Computed values

r²SCAN+rVV10 run on orthorhombic (Pca2_1) Hf₀.₅Zr₀.₅O₂(111) ferroelectric capacitor with Ru(0001) electrodes at zero bias, 6 cation planes thick, ordered alloy, hcp Ru strained to fit the film, abrupt single-domain model, polarization counted from cubic fluorite, with 1/2 O added for each outermost cation at its top interface, polarized toward the top interface, at the interface that the polarization points away from (remark: not checked against measurements) finished: Hf(film)–Ru(electrode) contacts per unit interface area = 15.5 per nm², closest Hf(film)···Ru(electrode) contact = 3.01 Å, average Hf–Ru contact length (Hf in the film, Ru in the electrode) = 3.43 Å